Simulation summary

Fe3Ni7 in C2/m / PET-OMat-S (machine-learned potential) / shear modulus (Hill average) 89.47 GPa / Young's modulus (Hill average) 228.0 GPa / Poisson's ratio (Hill average) 0.274 / longitudinal speed of sound in a polycrystal 5.752 km/s / transverse speed of sound in a polycrystal 3.209 km/s / elastic Debye temperature 477.5 K
Cd4AlGa3Bi4Te4 in R3m / SevenNet-0 (machine-learned potential) / shear modulus (Hill average) 10.00 GPa / Young's modulus (Hill average) 27.24 GPa / elastic constant C11 46.81 GPa / elastic constant C12 25.72 GPa / elastic constant C13 24.23 GPa / elastic constant C33 53.60 GPa